Calculated properties

We ran PBEsol on Cu incorporated on an interfacial Ni lattice site in a commensurate NiAl(110)/Ru(0001) heterostructure (1 solute per 0.93 nm², 8:15 surface unit cell match, twist angle 30°, Ru strain -0.2% and -2.2%) (remark: not checked against measurements; an idealized interface, with no sites tried inside the Ru) and found that its segregation energy from a substitutional site in bulk NiAl (negative if bound) (most stable site) is -0.36 eV.

When a ferroelectric Pca2_1 Hf$_{0.5}$Zr$_{0.5}$O$_{2}$(001) film sandwiched between Ti-terminated TiN(111) electrodes under short-circuit conditions (ordered alloy slab spanning 8 cation planes, NaCl-structure TiN constrained to the film's in-plane lattice, one domain, abrupt interfaces, 1/6 extra oxygen per outermost cation at the top interface, P referenced to cubic fluorite and pointing away from that interface) is calculated with PBEsol with a finer k-mesh on r2SCAN+rVV10 geometries (remark: the same calculation in HSE06 missed its lab check; the film became distorted at an interface), the electron barrier (interface that the polarization points away from) is 0.73 eV and the electron barrier (interface that the polarization points toward) is 0.33 eV.

We ran PBEsol ΔSCF on r2SCAN+rVV10 geometries on a Cl atom (bonded to Al of the surface) of the adsorbed product of the step SiCl3* → SiCl2* + Cl* (earlier: Si2Cl6 dissociates at its bond to SiCl3; SiCl3 = trichlorosilyl) on Al$_{2}$O$_{3}$(0001) (α phase, clean surface) (coverage 0.73 × 10¹⁴ cm⁻²) (remark: not checked against measurements; the product may have lower forms) and found that its core-level Cl 2p3/2 binding-energy shift (relative to Cl bonded to Si in gaseous Si2Cl6) is -2.72 eV.

We ran HSE06 on $\mathrm{Va_{Ge}}$-$\mathrm{Sn_{Ge}}$ in alpha-Ge (lowest-energy configuration for each charge state) and found that its transition level above the valence band top at a hydrostatic volume change of -1.5% (-1/-2) is 0.309 eV, its transition level above the valence band top at a hydrostatic volume change of +1.5% (-1/-2) is 0.299 eV, its transition level above the valence band top at -2% biaxial strain in the (001) plane in the most favourable orientation (-1/-2) is 0.275 eV, its transition level above the valence band top at +2% biaxial strain in the (001) plane in the most favourable orientation (-1/-2) is 0.154 eV, its transition level above the valence band top at -1% strain under uniaxial stress along [110] in the most favourable orientation (-1/-2) is 0.231 eV and its transition level above the valence band top at +1% strain under uniaxial stress along [110] in the most favourable orientation (-1/-2) is 0.274 eV.

When an ordered monolayer of the phosphonic acid C11H25O3P (R-PO(OH)2 → RPO3H* + H*, R = undecyl, H* on a surface anion) on uncovered (110) surface of TiO$_{2}$ with the rutile structure is calculated with rev-vdW-DF2 (remark: not checked against measurements; sensitive to the slab's thickness; a small difference, which magnifies errors; at one density or more, not every molecule is bonded to the surface; at one density or more, protons moved, so the layer isn't quite the equation's product), the reaction energy per added molecule (on going from 3.49 to 5.23 per nm², negative if favourable) is -1.7 eV.

When the reaction O-Sn(NMe2)3* + N2H4 → O-Sn(NMe2)2(NHNH2)* + HNMe2 (co-reactant's ligand exchange; following O-H* + Sn(NMe2)4 → O-Sn(NMe2)3* + HNMe2; the grafted Sn is bonded to one O of the surface) on α-cristobalite SiO2(101) with 4.9 single silanols per nm² (1.63 nm² cell) is calculated with transition-state theory on HSE06-D3(BJ)//r2SCAN+rVV10 with a ωB97M-V cluster correction (remark: r2SCAN+rVV10 missed its lab check on barriers; a barrierless path may exist; the products lie above the transition state), the log10 of the rate constant of crossing the barrier in s⁻¹ (from the adsorbed state, 100 °C) is 11.4, the log10 of the rate constant of crossing the barrier in s⁻¹ (from the adsorbed state, 200 °C) is 11.7, the log10 of the rate constant of crossing the barrier in s⁻¹ (from the adsorbed state, 300 °C) is 11.9 and the log10 of the rate constant of crossing the barrier in s⁻¹ (from the adsorbed state, 400 °C) is 12.0.

We ran r2SCAN-D4/SMD//B3LYP-D4 on aqueous-phase Si–N bond breaking by HF in silicon nitride modeled by the Si(NH$_{2}$)$_{3}$-NH$_{2}$ cluster (without additional explicit water molecules, etchant 1 mol L⁻¹, associative route) (remark: this method missed its lab check; ωB97M-V's Si-N barriers are far below those from measured etch rates) and found that its Gibbs energy barrier at 25 °C (largest rise from the reactants or any minimum reached first) is 39.5 kJ/mol and its log10 of the Eyring rate per bond in s⁻¹ (25 °C, 1 mol/L of etchant) is 5.9.

When $\mathrm{C_{B}}$-$\mathrm{Be_{B}}$ in BN (space group #216) (charge 0, Cs symmetry, atom: the defect's C, with 4 N as neighbours) is calculated with HSE06 at r2SCAN's lattice, the single-atom (Einstein) wavenumber (stiffest axis, with all other atoms held) is 1017 cm-1.

When HF adsorbed on Ru/Si-terminated CsCl-type RuSi(110) precovered with 15.4 F per nm² (0.97 nm² cell) is calculated with RPBE//rev-vdW-DF2 (remark: the same calculation in rev-vdW-DF2 missed its lab check on clean surfaces; the surface itself rearranges; the layer rearranges into a lower form than its reference; an adsorbed state may be short-lived; the layer has a lower arrangement that the search missed; the search may have missed a lower arrangement of the layer; may include a further rebuilding of the surface; the layer is metastable), the adsorption energy (negative if bound) is 0.03 eV and the change in adsorption energy from the clean surface (positive if weaker) is 0.08 eV.

When sphalerite-type AlN with Sr and Ti occupying 16.7% and 16.7% of the cation sublattice, respectively (fully relaxed, single Al$_{32}$Sr$_{8}$Ti$_{8}$N$_{48}$ SQS) is calculated with r2SCAN+rVV10, the volume per cation site is 24.12 Å³.

We ran r2SCAN+rVV10 on sphalerite-type GaN with Be and Ge occupying 8.33% and 8.33% of the cation sublattice, respectively (fully relaxed, single Ga$_{40}$Be$_{4}$Ge$_{4}$N$_{48}$ SQS) (remark: not checked against measurements) and found that its lattice constant a is 4.444 Å.

When a Ga atom (bonded to 5 O; 3.13 Å from the defect) at an O vacancy holding one H (charge -1; as H on metal; the missing O was bonded to 3 In and 1 Ga; nearest metals In at 1.9 Å, In at 2.0 Å, Ga at 2.1 Å, In at 2.7 Å and Ga at 3.7 Å) in amorphous ternary oxide containing indium and gallium in a mole ratio of 3 to 1 is calculated with LAK on r2SCAN geometries (remark: such values missed their lab check; a learned potential made the glass; it may ionize in a larger cell; metals trap two of the electrons, and in HSE06 such forms are almost never as stable as charge +1; the sign means little, as η is near 1), the quadrupole coupling C_Q of ⁷¹Ga is 9.3 MHz.

When $\mathrm{Y_{Hf}}$-$\mathrm{Nb_{Hf}}$ in monoclinic HfO$_{2}$ (space group #14) (lowest-energy configuration for each charge state) is calculated with HSE06 (remark: not checked against measurements), the lowest principal value of the elastic dipole (positive if it expands the crystal) (charge 0) is 1.7 eV, the middle principal value of the elastic dipole (positive if it expands the crystal) (charge 0) is 3.8 eV and the highest principal value of the elastic dipole (positive if it expands the crystal) (charge 0) is 6.9 eV.

We ran r2SCAN ΔSCF on r2SCAN+rVV10 geometries on an N atom (bonded to 2 C and Si, and to Ti of the surface) of intact adsorbed SiH3(NMe2) on pristine TiN (100) facet (coverage 0.86 × 10¹⁴ cm⁻²) (remark: not checked against measurements; the hole is probably overscreened in this small cell) and found that its core-level N 1s binding-energy shift (relative to N bonded to 2 C and Si in gaseous SiH3(NMe2), after adding the adsorbate-free surface's work function) is -1.78 eV and its final-state (screening) part of the N 1s shift (relative to N bonded to 2 C and Si in gaseous SiH3(NMe2), after adding the adsorbate-free surface's work function) is -2.43 eV.

When gaseous Mo(OEt) (name: ethoxomolybdenum) is calculated with G0W0@ωB97X-D3(BJ)//ωB97X-D3(BJ) (remark: not checked against measurements), the binding energy of occupied level 13 (counted from the highest, with levels of like energy grouped) is 19.9 eV, the binding energy of occupied level 14 (counted from the highest, with levels of like energy grouped) is 23.6 eV and the binding energy of occupied level 15 (counted from the highest, with levels of like energy grouped) is 29.4 eV.

We ran HISS on interstitial hydrogen in amorphous indium tin zinc oxide (In:Sn:Zn = 3:1:2) (sample average, E$_{F}$ set to the CBM, μ = ½E(H$_{2}$)) (remark: a learned potential made the glass; the activation energy is too high, to judge by measurements on In-Ga-Zn oxides) and found that its lowest formation energy plus long-range migration barrier (charge +1) is 0.22 eV.

We ran PBEsol with a finer k-mesh on r2SCAN+rVV10 geometries on a shorted capacitor of polar (Pca21) Hf0.5Zr0.5O2 (111) between Ir(111) electrodes (6 cation planes thick, ordered alloy, fcc Ir strained to fit the film, abrupt single-domain model, polarization counted from cubic fluorite, with 1/2 O removed and 1/2 N added for each outermost cation at its top interface, polarized away from the top interface) (remark: the same calculation in HSE06 missed its lab check) and found that its electron barrier (interface that the polarization points away from) is 1.71 eV, its electron barrier (interface that the polarization points toward) is 1.97 eV, its hole barrier (interface that the polarization points away from) is 2.31 eV and its hole barrier (interface that the polarization points toward) is 2.05 eV.

When the reactant complex of the gas-phase abstraction Cu(Me-amd) + H → Cu(CH3NC(CH3)NCH2) + H2 (doublet; Me-amd: N,N'-dimethylacetamidinate) is calculated with PW6B95-D3(BJ)//ωB97X-D3(BJ) (remark: not checked against measurements), the enthalpy at 298 K relative to the separated reactants is -186.3 kJ/mol.

We ran PBEsol ΔSCF on r2SCAN+rVV10 geometries on a surface Ir atom (bonded to 9 Ir, and to Sn of the adsorbate; level with the adsorbate-free surface's top heavy atom) beside intact adsorbed SnCl4 on clean Ir(111) (coverage 0.98 × 10¹⁴ cm⁻²) (remark: its lab check passed, but had no case like this; partly dissociated, with a bond stretched by over 18%; at best metastable, as a reacted form is lower) and found that its core-level Ir 4f7/2 binding energy (from the Fermi level, calibrated to one measured line) is 60.26 eV and its core-level Ir 4f7/2 binding-energy shift (relative to the substrate's own line) is -0.55 eV.

When an O atom (neighbours Zn at 1.88 Å (which has 4 O), Zn at 1.98 Å (4 O), Zn at 2.01 Å (4 O), In at 2.27 Å (5 O)) in In-Ga-Zn oxide (amorphous, 1:1:2 metal atomic ratio) (non-defective cell, melt-quench realization 7, spectrum broadened by 1 eV, photon energies calibrated using the experimental ZnO peak) is calculated with r2SCAN with half a core hole (remark: not checked against measurements; a learned potential made the glass), the peak cross-section of the O K-edge absorption (1st of 5 peaks) is 1.09 Mb, the peak cross-section of the O K-edge absorption (2nd of 5 peaks) is 0.97 Mb, the peak cross-section of the O K-edge absorption (3rd of 5 peaks) is 0.64 Mb, the peak cross-section of the O K-edge absorption (4th of 5 peaks) is 0.71 Mb and the peak cross-section of the O K-edge absorption (5th of 5 peaks) is 0.55 Mb.

We ran RPBE//r2SCAN+rVV10 on the reaction 1/2 O2(g) → O(surface) on initially bare CoSi2(111), ending in a Si-Co-Si trilayer, after adsorbing 16.4 O per nm² (1.10 nm² cell) (remark: not checked against measurements; a rebuilt layer, which a real surface needn't reach; the slab may be too thin) and found that its mean reaction energy (from zero up to this coverage) is -3.58 eV and its mean reaction energy (from 12.8 per nm² up to this coverage) is -3.77 eV.

When $\mathrm{O_{i}}$-$\mathrm{N_{Si}}$ in c-Si (M$_{tot}$ = 1 μ_B at q = 0, M$_{tot}$ = 0 μ_B at q = -1) is calculated with HISS + one-dimensional multiphonon theory with HSE06 coupling (remark: from an extrapolated curve; other routes probably dominate; such values missed their lab check badly, and real capture can be far faster), the direct multiphonon capture cross-section at 300 K (hole capture at charge -1) is 5.5e-22 cm².

When the point defect $\mathrm{Re_{In}}$ in bixbyite In$_{2}$O$_{3}$ (space group #206) (In site with 6 O ligands, mean bond length 2.18 Å, net spin moment 2 μB when the charge is +2 and 3 μB when it is +1, metastable geometry at charge +2) is calculated with HISS (remark: the host also self-traps holes; from an extrapolated curve; such barriers missed their lab check, and real ones can be far lower), the classical capture barrier from the configuration-coordinate curves (hole capture at charge +1) is 0.32 eV.

When an O atom (neighbours Ga at 1.87 Å (which has 4 O), Ga at 1.99 Å (5 O), In at 2.06 Å (4 O); 3.91 Å from the defect) at an O vacancy (charge 0; the missing O was bonded to 3 Ga; nearest metals Ga at 1.4 Å, Ga at 1.9 Å, Ga at 2.3 Å, In at 3.4 Å and Ga at 3.7 Å) in amorphous ternary oxide containing indium and gallium in a mole ratio of 1 to 1 is calculated with HSE06 on r2SCAN geometries (remark: such values missed their lab check; a learned potential made the glass), the quadrupole coupling C_Q of ¹⁷O is 5.47 MHz and the field-gradient asymmetry η is 0.35.